1. Mg3CdTe4 [P-43m], La on Cd's site, an ordered alloy: r2SCAN+rVV10 (remark: this charge state isn't settled) r_min(La–Te), charge state q = 0 3.20 Å, off-center displacement of La (charge state 0) 0.05 Å
2. antiparallel bilayer of H-WTe2 on GaS in AbbA BaB stacking, site letters run upward, cations lowercase and anions uppercase, layers constrained to equal in-plane lattice constants: HSE06-D3(BJ) on r2SCAN+rVV10 geometries (remark: not checked against measurements) potential step (top vacuum minus bottom vacuum) -14.7 mV
3. amorphous In-Ga-Zn oxide (In:Ga:Zn = 1:4:1), Ga atom (bonded to 4 O; 3.25 Å from the defect) at interstitial H (charge +1; as a hydroxyl; nearest metals Ga at 2.4 Å, Zn at 2.5 Å, Ga at 3.1 Å, Ga at 3.2 Å and Ga at 3.3 Å): r²SCAN (remark: such values missed their lab check; a learned potential made the glass; includes a lasting rearrangement of the glass; the sign means little, as η is near 1) ⁷¹Ga C_Q -10.6 MHz, η (EFG) 0.90
4. hydroxylated alpha-Al2O3 (0001) carrying 15.3 × 10¹⁴ bridging OH/cm², band of the antisymmetric Ru-C stretch of C bonded to O and Ru (mixed with the skeletal bend at Ru bonded to six C and O; one mode per cell) at the reacting site after the step Ru(chd)(CO)3 → Ru(chd)(CO)2* + CO (chd = 1,3-cyclohexadiene), lateral cell size 1.4 nm²: GGA-PBEsol (remark: such values missed their lab check in r2SCAN+rVV10; the product may have lower forms) harmonic wavenumber 495 cm-1
5. clean C54-TiSi2(001), C atom (bonded to O and Mo; one of 3 alike) of intact adsorbed Mo(CO)6, surface coverage 0.64 nm⁻²: PBEsol ΔSCF on r2SCAN+rVV10 geometries (remark: not checked against measurements; the thin slab distorts; the surface is metastable, as it has a lower form; at best metastable, as a reacted form is lower) C 1s core-level shift (work function of the adsorbate-free surface added) with respect to C bound to O and Mo in gaseous molybdenum hexacarbonyl -3.43 eV
6. 4H-SiC [P63mc], F on C's site next to vanadium (V, which isn't a vacancy) on Si's site, 4H polytype, charge 0, spin 1, on the hexagonal site of Si and the quasi-cubic site of C, about Cs symmetry, nucleus: C with 3 Si at 1.85 to 1.87 Å and 1 V at 2.01 Å, 2.01 Å from the atom with the most spin, mean of 2 alike: HSE ¹³C Fermi contact term a -14.5 MHz, dipolar part of the ¹³C hyperfine interaction, (A∥ − A_iso)/2 0.43 MHz, spin density integrated over the atom's Voronoi cell -0.016 electrons, spin-up minus spin-down s occupation in the atom's PAW sphere -0.005 electrons, PAW-sphere p spin population of the atom -0.026 electrons
7. slab of GaN with Si3N4-covered polar faces, N atom (bonded to 3 Si at 1.68 to 1.81 Å; 2.8 Å from the defect's centre; 5.1 Å into the amorphous Si3N4 from the interface at the Ga face (0001) of GaN) at an N dangling bond (backed by two Si) (charge -1; 3.2 Å into the amorphous Si3N4 from the interface at the Ga face (0001) of GaN) in a stack: r2SCAN ΔSCF on HSE06 geometries (remark: atoms' shifts narrowly missed their lab check; one small model of the interface; the defect has rebonded away from its first site; includes this model's interface dipole) N 1s core-level shift (CLS) from the mean binding energy inside the GaN in the absence of the defect -0.13 eV
8. gallium antimonide [#216], Zn interstitial at the Ga-core 30° Shockley partial dislocation, Burgers vector 1/6⟨112⟩, line along ⟨110⟩, glide plane (111), core structure: glide set, with its core atoms paired along the line, one defect per 17.3 Å of line: HSE06 on r2SCAN geometries (remark: the same calculation in r2SCAN missed its lab check in Si; an electronic state is unsure) defect–dislocation interaction energy, attraction counted as positive, Fermi energy 0.1 eV above the valence band edge 1.07 eV, defect–dislocation interaction energy, attraction counted as positive, Fermi energy 0.69 eV above the valence band edge 0.81 eV
9. monoclinic hafnia [#14], complex formed by a C atom occupying an O lattice site and a Ta atom occupying a Hf lattice site, charge-state-specific ground-state geometry: HSE (remark: the supercell may bias an open shell's anisotropy; not checked against measurements) hydrostatic strain-induced shift in formation energy for charge state q = -2 at ΔV/V = -1.5%, with EF at the valence band maximum 132 meV, hydrostatic strain-induced shift in formation energy for charge state q = -2 at ΔV/V = +1.5%, with EF at the valence band maximum -85 meV, ΔE_form (-2% biaxial strain, (001) plane, q = -2, EF at VBM) 270 meV, ΔE_form (+2% biaxial strain, (001) plane, q = -2, EF at VBM) -186 meV, strain-induced shift in formation energy for charge state q = -2 with EF at the valence band maximum, uniaxial stress along [100], ε = -1% 117 meV, strain-induced shift in formation energy for charge state q = -2 with EF at the valence band maximum, uniaxial stress along [100], ε = +1% -111 meV
10. reaction SiH3N(C(CH3)(NCH3))(CH3)* → Me-amd* + SiH3* on NiSi(010), Me-amd: N,N'-dimethylacetamidinate: non-spin-polarized r2SCAN+rVV10//rev-vdW-DF2 (remark: the same calculation in rev-vdW-DF2 missed its lab check; these minima needn't be the lowest) forward barrier height from the neighbouring reactant-side minimum to the transition state 0.205 eV, transition-state energy relative to the local minimum just after it on the reaction path 1.198 eV
11. copper [#225], Ge_Cu-O_i pair, supercell of 108 sites, d_pair = 1.87 Å, no host neighbors in common, CN(O–Cu) = 5: PBEsol on rescaled r2SCAN geometries (remark: not checked against measurements) Eb (positive if bound) -0.063 eV
12. β-Ga2O3 [C2/m], Fe on Ga's site next to Mg on Ga's site, in its lowest form at each charge: HSE (remark: the supercell may bias an open shell's anisotropy; not checked against measurements) biaxial strain coefficient of the formation energy ((001) plane, tensile strain positive) in charge state -1, Fermi energy at the valence-band maximum -80 meV/%, dE_f/dε (uniaxial stress ∥ [100], tensile ε > 0, q = -1, EF = E_VBM) -24 meV/%
13. elementary step SiHCl3* → SiHCl2* + Cl* on the Rh-precovered (20.2 per nm²) Si-terminated RhSi(011) surface of MnP type, axes b < a < c, simulation cell of 1.58 nm² in the surface plane: optB88-vdW//rev-vdW-DF2 (remark: the same calculation in rev-vdW-DF2 missed its lab check on clean surfaces' barriers; the clean surface's value is doubtful; the saddle is mainly another motion than the bond's breaking) transition-state energy relative to that on the clean surface, both referenced to the gas phase -0.34 eV
14. (001) silicon with HfO2 over an interlayer of SiO2, Si atom (bonded to 1 O at 1.62 Å and 3 Si at 2.32 to 2.35 Å; bonded to the added O; 4.7 Å into the Si from the Si/SiO2 interface at the channel's upper face) at interstitial O (charge 0; 3.5 Å into the Si from the Si/SiO2 interface at the channel's upper face) in a stack: r2SCAN ΔSCF on HSE06 geometries (remark: atoms' shifts narrowly missed their lab check; one small model of the interface; the frozen core made Si's shifts 12% too large in test molecules) EB(Si 2p, with defect) − EB(Si 2p, same atom without defect) 0.55 eV
15. pristine (111) facet of Al, ordered monolayer of the alkyne C6H10 (R-C≡CH → RCC* + ½ H2, R = butyl), 3.63 molecules per square nanometre, with 1 in the computational cell: rev-vdW-DF2 (remark: this kind of calculation missed its lab check) z_max(molecules) − z_max(uncoated surface), excluding H atoms 5.5 Å
16. H2O* → OH* + H* on Rh(211) precovered with 1.7 hfac nm⁻², 1.78 nm² cell, hfac: hexafluoroacetylacetonate: RPBE//rev-vdW-DF2 (remark: the layer has a lower arrangement that the search missed; counts from the reactant's rearranged layer; the search may have missed a lower arrangement of the layer; any barrier to entering the layer is left out) ETS relative to the gas-phase reactant 0.59 eV